First-principles data

[r2SCAN+D3(BJ)] tetragonal Au5Cl4H (I4/mmm): computed band-gap energy = 0.22 eV
[DFT (PBE)] SnSi3 (P-4m2), -3% biaxial strain in the (001) plane: mean atomic volume = 23.0 Å³/atom
[DFT (PBEsol)] orthorhombic O6Si2Sn (C222), 3 GPa (remark: doubtful): computed band-gap energy = 3.36 eV
[DFT-LDA] trigonal SSe3WZr (P3m1), in the MoWSSe3 lattice: density of electronic states g(E) within roughly 0.2 eV on either side of the Fermi level = 0.400 states/eV per atom
[PET-OMAD-S (machine-learned potential)] Cu6InSn (P4/mmm), +1% biaxial strain in the (001) plane: mean atomic volume = 13.8 Å³/atom
[r2SCAN meta-GGA] Th2N2Se (I4/mmm), on the lattice of Th2N2Te (remark: doubtful: two programs disagree under PBEsol): refractive index difference ne − no = -0.207
[DFT-LDA] orthorhombic Li3Nb2O9Ta (Cmmm) (remark: doubtful: it includes the strain energy of another functional's geometry): enthalpy of formation = -2.85 eV per atom
[DFT (PBEsol)] rhombohedral Al3As2Ga2P3 (R3m): lattice constant a = 3.920 angstrom, unit-cell parameter c = 48.03 angstrom, ρ_calc = 3.610 g/cm^3, mean NN distance = 2.384 angstrom
[DFT (PBE)] rhombohedral BiCo10Cr5In4 (R-3m): magnetic moment per atom = 0.88 μ_B/atom
[r2SCAN+rVV10] orthorhombic Ge2Ir5Pb2Pd3 (Pmm2), 4.5 GPa: computed band-gap energy = 0.00 eV
[GW (G0W0@PBEsol)] trigonal AlGa2P3 (P3m1): computed band-gap energy = 2.12 eV
[r2SCAN meta-GGA] monoclinic Ag2GePbS4 (C2/m) (remark: doubtful: it includes the strain energy of another functional's geometry): enthalpy of formation = -0.23 eV per atom; vs experiment: Ag2GePbS4 (phase not stated): formation enthalpy -303.6 kJ/mol (298 K, saturated solid solution based on the compound, extrapolated from 240-290 C, EMF)